Calculated properties

At the r²SCAN+rVV10 level, the etch step (*O)SiF3 + CF3(g) → *O• + SiF3(CF3)(g) (CF3• breaking the last Si-O back bond, from the Si side; once the site has reacted with 2 HF) on am-SiO2 with 4.1 F per nm² of surface (Si site, starting bonds (Å): F 1.56, F 1.57, F 1.57, O 1.60, cell 1.45 nm²) (remark: not checked against measurements; one patch of a glass that a learned potential made; one site of one small amorphous model; the surface is metastable, as it has a lower form) shows a binding energy of the reactant on the surface before reaction (negative if bound) of -0.28 eV and an overall reaction energy at the most favorable site found, separated reactants to separated products of 2.85 eV.